Computed values

Calculations on antisite zirconium on the silicon sublattice (Zr_Si) in CaZrSi2O7 (C2) (in the growth that favours it most) with r2SCAN with HSE06 band edges yield a formation energy with Fermi level at valence band top (charge -3) of 20.33 eV and a formation energy with Fermi level at valence band top (charge -4) of 27.59 eV.
Calculations on the (100) facet of ordered Ba1.5Ca0.5Zn (P4mm) (terminated by Ba2Zn over BaCaZn) with r2SCAN meta-GGA yield a work function of 2.57 eV.
With r2SCAN meta-GGA, we obtain for a neutral bismuth monovacancy (v_Bi) in zircon-type bismuth vanadate (Bi-rich) a unrelaxed formation energy of 9.97 eV and a change of net moment of 1 μB.
With r2SCAN with HSE06 band edges, we obtain for the copper interstitial (Cu_i) in B-tantalum pentoxide (remark: further charges may be stable) an emission width at 300 K (hole capture at charge +1) of 0.61 eV.
With r2SCAN meta-GGA, we obtain for the (101) facet of lutetium copper oxide LuCu2O4 (I41/a) (terminated by O over O and 3 Cu, from the bulk band edges) an ionization potential of 6.82 eV.
Calculations on the (001) surface of YCuSb2 (P4/nmm) (ending in half a plane of Sb over Y) with r2SCAN meta-GGA yield a tensile surface stress averaged over directions of 0.3 N/m.
Calculations on L10 FeNi (P4/mmm) with r2SCAN meta-GGA yield a net moment of 1.76 μB per atom. In experiments on Fe0.5Ni0.5 (alloy, Fm-3m), the saturation moment per atom is 1.56 μB (single crystal, 300 K, disordered, volume magnetization).
Calculations on the (0001) facet of MoB3 (molybdenum triboride) (R-3m) (terminated by Mo over 3 B) with r2SCAN meta-GGA yield a work function of 3.91 eV.
Calculations on the (010) facet of barium calcium gallium fluoride BaCaGaF7 (P2/c) (terminated by a half layer of F over 2 F, from the bulk band edges) with r2SCAN meta-GGA yield an electron affinity of 1.97 eV.
Calculations on intermetallic La2Ir (P-3m1) with r2SCAN+rVV10 yield an exfoliation energy of 48.2 meV/Å², an exfoliation energy of 248 meV/atom, an exfoliation energy from a better stacking of 53.2 meV/Å², a layer states at Fermi level of 0.77 per eV per atom and a layer work function of 2.75 eV.
Calculations on C on N's site in ScGa3N4 (Cm) (site 2a at 0.31 0 0.3) with HSE06 hybrid DFT yield a zero phonon line (electron capture at charge 0) of 2.33 eV, a relaxation energy (electron capture at charge 0) of 0.64 eV, a mean phonon energy (electron capture at charge 0) of 58 meV, a lower bound on the Huang Rhys factor (electron capture at charge 0) of 11.0, a classical barrier to nonradiative capture (electron capture at charge 0) of 1.11 eV and an emission peak if radiative (electron capture at charge 0) of 1.69 eV.
Calculations on the (01-15) facet of hafnium ruthenium antimonide Hf2Ru3Sb2 (R3m) (terminated by Sb over Ru, from the bulk band edges) with r2SCAN meta-GGA yield an electron affinity of 3.41 eV.
With HSE06 hybrid DFT, we obtain for the (001) facet of Ba2CaWO6 (barium calcium tungstate) (I4/m) (terminated by CaWO4 over O, from the bulk band edges) an electron affinity of 2.04 eV.
With r2SCAN+rVV10 with HSE06 band edges, we obtain for a substitutional thulium impurity at the cadmium site (Tm_Cd) in Ag2CdSiTeSe3 (Cm) (remark: 4f levels left out) a transition level above valence band (+1/0) of 1.19 eV and a transition level below conduction band (+1/0) of 0.02 eV.
With r2SCAN+rVV10 with HSE06 band edges, we obtain for a selenium monovacancy (V_Se) in As2SeS2 (P21/c) (remark: further charges may be stable) a transition level above valence band (+2/0) of 0.70 eV, a transition level below conduction band (+2/0) of 1.09 eV, a transition level above valence band (0/-1) of 1.33 eV and a transition level below conduction band (0/-1) of 0.46 eV.
With PBE0, we obtain for C on O's site next to Mg on Ga's site in β-Ga2O3 (C2/m) (remark: the host may rearrange around C_O–Mg_Ga(+1)) a transition level above valence band (+2/+1) of 2.83 eV and a transition level above valence band (+1/0) of 3.50 eV.